First-principles data

## tetragonal GeSb₂Se₄ (I4̄m2)
PET-OMat-S (machine-learned potential) results
lowest optical phonon at the zone centre (negative if imaginary): -132.0 cm⁻¹

## rhombohedral BiAlS₃ (R3c), at 1 GPa
DFT-PBEsol results
lowest optical phonon at the zone centre (negative if imaginary): 64.11 cm⁻¹
mean electronic relative permittivity: 10.86

## tetragonal MoPb₂ (I4/mmm)
MACE-MPA-0 (machine-learned potential) results
lowest optical phonon at the zone centre (negative if imaginary): 87.11 cm⁻¹

## monoclinic AlPtCu₂ (P2/m)
EAM (force field) results
remark: doubtful: it relaxed to a cell whose proportions differ from the given one's by over 8%
lowest optical phonon at the zone centre (negative if imaginary): 63.66 cm⁻¹